First-principles data

Ir on Hf's site in monoclinic HfO2 [P21/c] (charge +2, spin 3/2, about C1 symmetry, nucleus: O with 1 Ir at 1.95 Å and 3 Hf at 2.28 to 2.57 Å, 1.95 Å from the atom with the most spin) was studied in PBEsol on HSE06 geometries (remark: the ground state is unsure), where its isotropic ¹⁷O hyperfine coupling a equals -3.35 MHz, its axial ¹⁷O hyperfine coupling b (A∥ = a + 2b) equals 6.03 MHz, its quadrupole coupling eQVzz/h of ¹⁷O equals -4.02 MHz and its net spin on the atom (in its Voronoi cell) equals 0.232 electrons. A Si dopant on a Zr site neighboring a Sr dopant on a Zr site in monoclinic zirconia (charge -1, spin 1/2, about C1 symmetry, nucleus: O with 1 Si at 1.69 Å, 1 Zr at 2.18 Å and 1 Sr at 2.56 Å, 2.11 Å from the atom with the most spin) was studied in DFT-HSE06 (remark: this charge is never the stable one), where its isotropic ¹⁷O hyperfine coupling a equals -85.1 MHz, its axial ¹⁷O hyperfine coupling b (A∥ = a + 2b) equals -50.1 MHz, its quadrupole coupling eQVzz/h of ¹⁷O equals 5.54 MHz, its field-gradient asymmetry η equals 0.16, its net spin on the atom (in its Voronoi cell) equals 0.297 electrons and its net s spin on the atom (in its PAW sphere) equals 0.012 electrons.